Calculated properties

crystal	space group	system	functional	result	lab value
Ca2HgO2I2	#12	-	r2SCANh	optical absorption threshold at 10 per micron 4.356 eV; reflectance at 589 nm 13.56 %; n at 589 nm 2.166; extinction coefficient κ (λ = 589 nm) 0.000; n at 193 nm 2.840; extinction coefficient κ (λ = 193 nm) 1.241	-
Rb2TlCl5	#107	using the Cs2TlCl5 cell parameters	TM	optical absorption threshold at 10 per micron 3.019 eV; reflectance at 589 nm 9.696 %; n at 589 nm 1.904; extinction coefficient κ (λ = 589 nm) 0.000; n at 193 nm 1.959; extinction coefficient κ (λ = 193 nm) 0.193	-
Ba3In2O6	#139	(001) in-plane biaxial strain of -0.8%	SCAN0	optical absorption threshold at 10 per micron 3.972 eV; n at 589 nm 1.936; extinction coefficient κ (λ = 589 nm) 0.000; n at 193 nm 2.200; extinction coefficient κ (λ = 193 nm) 0.335	-
C3H3BrO2	Cmc21	at 4 GPa	r2SCAN+rVV10	optical absorption threshold at 10 per micron 3.082 eV; reflectance at 589 nm 13.11 %; n at 589 nm 2.135; extinction coefficient κ (λ = 589 nm) 0.000; n at 193 nm 1.867; extinction coefficient κ (λ = 193 nm) 0.795	-
AgCuIn2Te4	#121	-	HSE06	optical absorption threshold at 10 per micron 1.760 eV; reflectance at 589 nm 33.06 %; n at 589 nm 3.395; extinction coefficient κ (λ = 589 nm) 0.985; n at 193 nm 1.711; extinction coefficient κ (λ = 193 nm) 2.070	-
Ba2OTe	#129	(001) in-plane biaxial strain of -3%	r2SCAN	optical absorption threshold at 10 per micron 3.243 eV; reflectance at 589 nm 18.17 %; n at 589 nm 2.486; extinction coefficient κ (λ = 589 nm) 0.004; n at 193 nm 2.115; extinction coefficient κ (λ = 193 nm) 1.668	-
SbInO3	#62	-	MS-PBEl	optical absorption threshold at 10 per micron 2.724 eV; reflectance at 589 nm 20.81 %; n at 589 nm 2.677; extinction coefficient κ (λ = 589 nm) 0.008; n at 193 nm 2.243; extinction coefficient κ (λ = 193 nm) 1.562	-
AlBiSe	#62	using the AlBiTe cell parameters	GW (G0W0@HSE06)	optical absorption threshold at 10 per micron 2.371 eV; reflectance at 589 nm 30.24 %; n at 589 nm 3.442; n at 193 nm 1.494; extinction coefficient κ (λ = 193 nm) 2.062	-
4H-germanium	-	+4.5% shear, axes [11-20] and [1-100]	MVS	optical absorption threshold at 10 per micron 2.334 eV; extinction coefficient κ (λ = 589 nm) 0.206; n at 193 nm 1.286; extinction coefficient κ (λ = 193 nm) 2.837	Ge (Fd-3m): refractive index = 4.0032 (at 10000 nm, low resistivity n-type)
Ca2TeSe2	I4/mmm	-	LDA	optical absorption threshold at 10 per micron 1.775 eV; reflectance at 589 nm 35.00 %; n at 589 nm 3.751; extinction coefficient κ (λ = 589 nm) 0.714; n at 193 nm 1.504; extinction coefficient κ (λ = 193 nm) 1.827	-
C2H3CuClN	#11	-	rev-vdW-DF2	optical absorption threshold at 10 per micron 3.478 eV; reflectance at 589 nm 11.55 %; n at 589 nm 2.030; extinction coefficient κ (λ = 589 nm) 0.000; n at 193 nm 2.137; extinction coefficient κ (λ = 193 nm) 0.444	-
ordered PbHf0.5Ti0.5O3	#123	-	QSGW	optical absorption threshold at 10 per micron 4.488 eV; reflectance at 589 nm 18.03 %; n at 589 nm 2.476; extinction coefficient κ (λ = 589 nm) 0.000; n at 193 nm 2.975; extinction coefficient κ (λ = 193 nm) 1.446	-